{"compound": "Au1 In1 Lu1", "space_group": "No. 187", "method": "r2SCAN meta-GGA", "calculated energy band gap [eV]": 0.0}
{"compound": "B1 N2 Na3", "space_group": "No. 139", "method": "HSE06 hybrid DFT", "calculated energy band gap [eV]": 2.2}
{"compound": "F6 Hf1 Rb2", "space_group": "No. 164", "method": "DD-r²SCANH with spin-orbit coupling", "calculated energy band gap [eV]": 13.1}
{"compound": "NaBiTe2", "space_group": "R-3m", "method": "HSE06 hybrid DFT", "calculated energy band gap [eV]": 1.6}
{"compound": "Br6 Ra2 Sr1", "space_group": "No. 189", "method": "TASK", "calculated energy band gap [eV]": 5.9}
{"compound": "Cd1 Cl6 Cu2 Sr1", "space_group": "No. 149", "method": "HSE06 hybrid DFT", "calculated energy band gap [eV]": 3.5}
{"compound": "As2 Hg1 Li1 O6", "space_group": "No. 148", "method": "r²SCAN+rVV10", "calculated energy band gap [eV]": 2.8}
{"compound": "PbSb2O6-type CaSb2O6", "space_group": "No. 162", "method": "HSE06 hybrid DFT", "calculated energy band gap [eV]": 4.8, "measured": "band gap = 3.6 eV (layered structure)"}
{"compound": "CaMgMo2O8", "space_group": "P-3m1", "method": "DD-r²SCANH with spin-orbit coupling", "calculated energy band gap [eV]": 7.3}
{"compound": "B2 Ca1 Hf1 O6", "space_group": "No. 148", "method": "r2SCAN meta-GGA", "calculated energy band gap [eV]": 5.7}
{"compound": "SrMg2N2", "space_group": "P-3m1", "method": "HSE06 hybrid DFT", "calculated energy band gap [eV]": 3.0}
{"compound": "cubic double perovskite Cs2AgSbI6", "method": "HSE06 hybrid DFT", "calculated energy band gap [eV]": 0.8}
{"compound": "In1 Pb3 Te4", "space_group": "No. 166", "method": "r²SCAN+rVV10", "calculated energy band gap [eV]": 0.0}
{"compound": "Cd2Ge3O8", "space_group": "C2/m", "method": "HSE06 hybrid DFT", "calculated energy band gap [eV]": 3.6}
{"compound": "P4 S1", "space_group": "No. 38", "method": "DD-r²SCANH", "calculated energy band gap [eV]": 2.2}
{"compound": "F4 Ge2 S1 Se1", "space_group": "No. 44", "method": "HSE06 hybrid DFT", "calculated energy band gap [eV]": 0.6}
{"compound": "C3 Co2 N6", "space_group": "No. 167", "method": "r2SCAN meta-GGA", "calculated energy band gap [eV]": 1.3}
{"compound": "Cl2 Pt4 S1 Se2", "space_group": "No. 119", "method": "HSE06 hybrid DFT", "calculated energy band gap [eV]": 1.7}
{"compound": "O5 Si1 Zn3", "space_group": "No. 160", "method": "HSE06 hybrid DFT", "calculated energy band gap [eV]": 4.4}
{"compound": "ordered Sc0.5Al0.5NbN2", "space_group": "No. 164", "method": "HSE06 hybrid DFT", "calculated energy band gap [eV]": 0.9}
{"compound": "Se1 Th1", "space_group": "No. 194", "method": "r2SCAN meta-GGA", "calculated energy band gap [eV]": 0.0, "measured": "Se1 Th1 (Fm-3m): band gap = 0 eV (a metal, no gap)"}
{"compound": "Rb2PtCl4", "space_group": "P4/mmm", "method": "HSE06 hybrid DFT", "calculated energy band gap [eV]": 3.5}
{"compound": "K3NaCr2O8", "space_group": "P-3m1", "method": "r2SCAN meta-GGA", "calculated energy band gap [eV]": 3.3}
{"compound": "KVTeO6", "space_group": "Pnma", "method": "HSE06 hybrid DFT", "calculated energy band gap [eV]": 3.5}
{"compound": "Ir1 K1 S1 Se1", "space_group": "No. 156", "method": "r2SCAN meta-GGA", "calculated energy band gap [eV]": 1.4}
{"compound": "Ge1 Rb2 Se3", "space_group": "No. 12", "method": "HSE06 hybrid DFT", "calculated energy band gap [eV]": 2.5}
{"compound": "Ba4 Cl6 O1", "space_group": "No. 186", "method": "r²SCAN+rVV10", "calculated energy band gap [eV]": 5.1}
{"compound": "B1 F4 Ga1", "space_group": "No. 60", "method": "HSE06 hybrid DFT", "calculated energy band gap [eV]": 6.1}
{"compound": "As1 Ga3 P2", "space_group": "No. 156", "method": "HSE06 hybrid DFT", "calculated energy band gap [eV]": 2.0}
{"compound": "RbIO4", "space_group": "I41/a", "method": "r2SCAN meta-GGA", "calculated energy band gap [eV]": 3.3}
{"compound": "B2 Bi2 O8 Th1", "space_group": "No. 166", "method": "HSE06 hybrid DFT", "calculated energy band gap [eV]": 4.4}
{"compound": "Tl2Ba2Si2O7", "space_group": "R-3m", "method": "DD-r²SCANH with spin-orbit coupling", "calculated energy band gap [eV]": 4.3}